Simulation summary

At the DFT (PBE) level, Cs5RbO2Br2 in I4/mmm (remark: doubtful: the cell and its end members may not have kept one structure) shows an energy relative to the composition-weighted average of Rb3OBr and Cs3OBr in their Pm-3m forms of 0.829 meV atom⁻¹. According to DFT (PBEsol), a (110)-oriented surface of cubic magnesium stannide (7.1 Å thin film) has an average nearest-neighbor distance ⟨d_NN⟩ of 2.891 Å, a distance between the top and bottom atomic planes of the slab of 5.190 Å and a minimum atomic pair distance r_min of 2.855 Å. At the DFT (r2SCAN) level, Sn4S5Se3 in #160 shows a K_0 of 42 GPa. According to PBE+D3(BJ), a neutral Br monovacancy (site 2 of 3) in Ta2Br5Cl3 in #8 (supercell size: 30 atoms) has a total spin magnetic moment of the cell of 1 Bohr magnetons and a maximum site-projected spin moment of 0.206 Bohr magnetons. At the WC level, a (001)-oriented surface of tantalum hemicarbide in #60 (5.4 Å thin film) shows a work function of 3.35 eV. At the PET-OMat-S (machine-learned potential) level, the (100) surface of Rh2CoNi2Al5 in C2/m (17.6 Å film) shows a surface energy of 1.76 J m-2. At the DFT (r2SCAN) level, a neutral Si monovacancy in LaFeSi in #129 (24-atom cell, chemical potentials of the pure elements) shows an E_form of 4.25 eV. According to DFT (LDA), the (0001) surface of corundum-type Ti2O3 in R-3c (7.0 Å film) (remark: doubtful: it includes the strain energy of another functional's geometry) has a surface energy of 2.09 J m-2. According to DFT (LDA), a (010)-oriented surface of GaB2N2As in #8 (7.5 Å thin film) has a CBM depth below vacuum of 4.30 eV. According to DFT (LDA), the (001) surface of Ti4VN5 in Immm (14.8 Å film) has a calculated bandgap energy of 0.00 eV. At the DFT (PBE) level, V2Mn in P-3m1 shows an enthalpy of formation of -0.17 eV atom⁻¹. Experiment gives undoped AlSb (zincblende, F-43m) a band gap of 1.6 eV (0 K). According to DFT (LDA), neutral antisite Sb on the Al sublattice in aluminum antimonide (supercell size: 32 atoms) (remark: doubtful: the k-points may have missed a band edge, or a crossing of bands) has a calculated maximum bandgap in the neighbourhood of the Fermi energy of 0.375 eV. At the PET-OMAD-S+D3(BJ) (machine-learned potential) level, Bi2Sb2SeTe5 in R3m shows a K_0 of 46 GPa. Experimentally, ZrO2 (phase not stated) has a formation enthalpy of -1097 kJ/mol (298 K). According to DFT (PBE), zirconia in #137 (remark: doubtful: it includes the strain energy of another functional's geometry) has an enthalpy of formation of -3.41 eV atom⁻¹. According to DFT (r2SCAN), In12P6As3Bi2Sb in #1 (remark: doubtful: it includes the strain energy of another functional's geometry) has an energy relative to the composition-weighted average of In4P2AsSb and In4P2AsBi in their Cm forms of 0.368 meV atom⁻¹. At the DFT (PBE) level, a neutral Cr monovacancy in WCrSe4 in #187 (supercell size: 24 atoms) (remark: doubtful: the moment doesn't fit the electron count, so bands are partly filled on this k-mesh) shows a total spin magnetic moment of the cell of 4.948 Bohr magnetons and a maximum site-projected spin moment of 2.223 Bohr magnetons. According to DFT (PBE), CoNi3O6 in #146 has a density of states N(E) averaged over approximately E_F ± 0.4 eV of 0.510 states/eV per atom, a near-E_F spin polarization of 44.41 %, a maximum site-projected spin moment of 1.007 Bohr magnetons and an energy relative to the composition-weighted average of Ni2O3 and Co2O3 in their R-3c forms of -8.810 meV atom⁻¹. At the DFT (PBE) level, B substituting for C in barium carbonate in #12 (25% B substitution) (remark: doubtful: a missing or small moment may come from starting with too little spin, or none) shows a total spin magnetic moment of the cell of 0.000 Bohr magnetons and a maximum site-projected spin moment of 0.000 Bohr magnetons. At the HSE06@PBE level, a (100)-oriented surface of InGaN2 in #31 (5.0 Å thin film) shows a CBM depth below vacuum of 4.51 eV. At the DFT (PBE) level, a (001)-oriented surface of NiCr2Te4 in #12 (11.9 Å thin film) shows a work function of 4.62 eV. According to revPBE+D3(BJ), Cd2MgZnTe4 in I-4 has a volume per atom of 32.2 Å³ per atom. At the DFT (LDA) level, a nanosheet of Tl5InI6 (remark: doubtful) shows a VBM depth below vacuum of 4.87 eV. According to DFT (r2SCAN), O substituting for N (site 3 of 3) in HfNb5N6 in #187 (5.56% O substitution) has a density of states N(E) averaged over approximately E_F ± 0.4 eV of 0.234 states/eV per atom. According to rev-vdW-DF2, a sheet of CrPS4 in C2/m (2 layers) has an average nearest-neighbor distance ⟨d_NN⟩ of 2.115 Å, a thickness between the outermost atoms of 9.774 Å and an average layer spacing d_avg of 6.111 Å.